[r2SCAN+D3(BJ)] Ag3PS4 in Pmn21, Nb substituting for Ag (site 1 of 2), 1 in 12: substitution energy = 0.58 eV
[r2SCAN] PdTl2Cl6 in Fm-3m, (110) surface, 13.7 Å film: calculated band gap = 1.26 eV
[PBEsol] hexagonal Sr2CaAg6 (10-10) surface in P6/mmm, 14.1 Å thick layer: density of states within about 0.2 eV of the Fermi level = 0.367 states/eV per atom
[r2SCAN+rVV10] rhombohedral Hf3S3Se2Te in R3, two-dimensional (2D) nanosheet, 1-layer-thick film: electron affinity = 4.87 eV
[r2SCAN-L] monoclinic TiMoW4PtAl in Pm: calculated band gap = 0.00 eV
[HSE06+D3(BJ)] monoclinic Sn2O3 (ditin trioxide) in C2/m, two-dimensional (2D) nanosheet, 2 monolayers: electron effective mass = 0.47 m_e
[PBEsol] Ti4Ag3 in I4/mmm, (110) surface, 8.1 Å film: surface energy = 1.93 J/m2
[optPBE-vdW] monoclinic PbSnSSe in Cm, substitutional arsenic impurity at the sulfur site (As_{S}) (site 1 of 2), 1-in-9 replacement (remark: doubtful: it includes the strain energy of another functional's geometry): substitution energy = 1.40 eV
[r2SCAN] cubic titanium trialuminide, substitutional iron impurity at the aluminum site (Fe_{Al}), 1-in-24 replacement (remark: doubtful): net spin moment of the cell = 1.961 μB
[LDA] triclinic Sn2HgBi2 (1 0 0) surface in P-1, 4.4 Å thick layer (remark: doubtful): density of states within about 0.2 eV of the Fermi level = 0.564 states/eV per atom
[vdW-DF2] orthorhombic Pd2S3 in Pmmn, neutral interstitial hydrogen atom (H_{i}), 30-site supercell, μ_Pd at the Pd-rich limit (remark: doubtful: it includes the strain energy of another functional's geometry): formation energy = 1.03 eV
[r2SCAN] monoclinic Co2PtAl3 in P2/m: density of states within about 0.4 eV of the Fermi level = 0.422 states/eV per atom, shear modulus (Hill average) = 106.0 GPa, Young's modulus (Hill average) = 270.1 GPa, Poisson's ratio (Hill average) = 0.274, longitudinal speed of sound in a polycrystal = 6.220 km/s, transverse speed of sound in a polycrystal = 3.468 km/s